Simulation summary

r2SCAN run on tetragonal Au2SrSi2 [I4/mmm, tetragonal] finished: intrinsic coherence length ξ0 from r²SCAN = 1290 nm, London magnetic penetration depth of the defect-free crystal from r2SCAN = 42 nm, r2SCAN product λ⟨ω²⟩ of EPC constant and mean square phonon frequency = 205 meV², α²F-weighted log-average phonon energy from r2SCAN = 12.2 meV